{"formula": "BAs (F-43m) with 3.12% of the B atoms replaced by Sn (1.1×10²¹ cm⁻³)", "case": "periodic array of neutral dopants, at the undoped r2SCAN lattice, no spin-orbit coupling", "xc": "HSE06 on r²SCAN geometries", "remark": "not checked against measurements", "Fermi energy EF above the conduction-band minimum (CBM) [eV]": 0.282}